DFT results

Crystal	Space group	Case	Method	Remark	Result	experimental value
(010)-oriented Ag2S2SeTe surface	Cmc21	film 12.6 angstroms in thickness	MS1	doubtful: it includes the strain energy of another functional's geometry	surface energy γ 0.0 J m⁻²	-
A15 V3Au	Pm-3n	Rh substituting for V, 1 in 24	PBEsol	-	ΔE_sub -0.6 eV	-
FeNi3	P4/nmm	-	BLYP	-	D(E) averaged from about 0.2 eV below to about 0.2 eV above EF 1.229 states/eV per atom; DOS spin polarization near EF -69.23 %; largest local spin magnetic moment μ_spin 2.523 Bohr magnetons	FeNi3 (Cu3Au type, Pm-3m): ordered moment = 2.97 μB (for Fe, ordered, neutron diffraction)
F7In3Se	-	neutral fluorine vacancy defect (site 1 of 3) in a sheet, 33-site supercell	r2SCAN	-	separation of the outermost nuclei along the surface normal 2.946 Å; average outward relaxation of the first-neighbor shell around the defect -0.065 Å; displacement d_max of the most displaced host atom 1.940 Å	-